Task: estimate the r²SCAN+U result for tetragonal K₁₁Mn₄O₁₆ (I-42m).
Answer: atomic volume 17.4 Å3/atom

Q: What does DFT-r2SCAN give for PdAuBi (Cmcm)?
A: The atomic volume is 20.7 Å3/atom.